{"compound": "niobium (Nb)", "space_group": "Im-3m", "system": "Nb-site Cd at the energy barrier top for 1/2[1-11] shear on (110)", "method": "r2SCAN", "Bader charge on Cd at the site closest to the fault plane [e]": -0.75, "distance between cadmium and its closest atom, for Cd on the site nearest the fault plane [Å]": 2.887, "Bader charge of Cd far from the fault [e]": -0.80, "d_NN(Cd) far from the fault [Å]": 2.943, "relaxation volume Ω_rel in the bulk-like region distant from the fault [Å^3]": 1.8}
{"compound": "one Mo atom on free-standing monolayer 1H-WSe2 with a vacancy of one W and all its six Se neighbours", "system": "where it lands", "method": "r2SCAN+rVV10", "remark": "this method missed its lab check", "absolute out-of-plane displacement from the sheet mid-plane [Å]": 0.46}
{"compound": "single interstitial Al atom in a-W39Si23N38", "system": "initially placed in the largest voids and relaxed, averaged over sites", "method": "r2SCAN", "remark": "a learned potential made the glass", "Bader charge of Al at its equilibrium site [e]": 2.25, "V_Bader(Al) at the energy minimum [Å^3]": 5.2, "μ(Al) at the equilibrium site [Bohr magnetons]": 0.0, "nearest-neighbor distance of Al in the relaxed structure [Å]": 1.89}
{"compound": "alpha-alumina", "system": "phosphorus replacing oxygen, net spin moment: 0 μB for charge +5, 1 μB for charge +4", "method": "HSE06", "remark": "it has rearranged away from the named sites; an unsure charge correction; such energies were too low in their lab check", "vertical PL energy, conduction band electron captured by the defect at q = +5 [eV]": 4.61, "vertical optical ionization energy, electron to the conduction band, initial charge state +4 [eV]": 7.29, "vertical optical emission energy, defect to valence band, charge +4 before capture [eV]": 0.83, "E_abs for hole photoemission to the valence band from q = +5 (vertical) [eV]": 3.50}
{"compound": "amorphous Si3N4 slab terminated by NH2 (4.3 nm⁻²) and NH (4.3 nm⁻²)", "system": "intact adsorbed Hf(NMe2)4, coverage = 0.86/nm2", "method": "r2SCAN on r2SCAN+rVV10 geometries", "remark": "one small patch, and a learned potential made the glass; the surface is metastable, as it has a lower form; a bond of the surface opens", "adsorption-induced vacuum level shift ΔE_vac (relative to the surface without adsorbate) [eV]": -0.14}
{"compound": "ZrO2/SiO2 bilayer on (001) silicon", "system": "Si atom (bonded to 4 O at 1.60 to 1.63 Å; 2.5 Å into the amorphous SiO2 from the SiO2/ZrO2 interface nearest the channel's upper face) in a stack", "method": "HSE06", "remark": "one small model of the interface", "IAO partial charge on Si in the ground state [e]": 1.83}
{"compound": "clean RuAl(110) surface", "system": "F atom (bonded to Al and Ru of the surface; one of 2 alike) of reacted F2 (split into 2 × F (on Al and Ru)), coverage = 1.00/nm2", "method": "PBEsol ΔSCF on r2SCAN+rVV10 geometries", "remark": "its lab check passed, but had no case like this; other products may be lower", "Fermi-referenced F 1s XPS binding energy calibrated to a single measured peak [eV]": 684.28}
{"compound": "amorphous 2:1:2 indium-gallium-zinc oxide", "system": "O atom (bonded to 1 In, 1 Ga and 1 Zn at 1.82 to 2.15 Å), defect-free, melt-quenched sample 4", "method": "HSE06 on r2SCAN geometries", "remark": "such values missed their lab check; a learned potential made the glass", "¹⁷O quadrupolar coupling constant C_Q [MHz]": 6.24}
{"compound": "gaseous Ti(C5Me5)(C5H12NO)(Me)2 (C5H12NO has SMILES CN([O-])C(C)(C)C)", "system": "from the crystal with space group P21/c, 4 formula units per primitive cell", "method": "rev-vdW-DF2", "dipole moment μ [D]": 1.79, "Ti-O bond length (avg.) [Å]": 1.908, "Ti-C bond length (avg.) [Å]": 2.330, "Ti-N bond length (avg.) [Å]": 2.230}
{"compound": "cubic yttrium oxide", "system": "fluorine replacing oxygen, charge -1, atom: O with 4 Y at 2.21 to 2.30 Å and 1 F at 2.56 Å, 2.6 Å from the defect", "method": "r2SCAN", "ground-state Bader charge of O [e]": -1.46, "Bader charge difference Δq of O (defective minus pristine crystal) [e]": 0.01}
{"compound": "an isolated pair of neutral Zr and In atoms", "system": "lowest electronic state found, spin-unrestricted", "method": "scalar-relativistic MP2", "remark": "unlike r2SCAN's", "net number of unpaired electrons at 1.2 Å": 3, "net number of unpaired electrons at 1.3 Å": 3, "net number of unpaired electrons at 1.4 Å": 3, "net number of unpaired electrons at 1.5 Å": 1, "net number of unpaired electrons at 1.6 Å": 1, "net number of unpaired electrons at 2 Å": 5}
{"compound": "amorphous form of InGaZnO4", "system": "O atom (bonded to 1 In, 1 Ga and 1 Zn; 3.27 Å from the defect) at an O vacancy (charge 0; the missing O was bonded to 2 In, 1 Ga and 1 Zn; nearest metals In at 1.8 Å, Zn at 1.9 Å, Ga at 2.2 Å, In at 2.7 Å and Zn at 3.2 Å)", "method": "r2SCAN", "remark": "not checked against measurements; a learned potential made the glass; with the core hole its sign may differ", "O 1s binding energy shift without final-state effects, relative to the O average in the defect-free film [eV]": -0.51, "initial-state O 1s core-level shift (CLS) from the same atom's binding energy in the pristine structure [eV]": -0.26}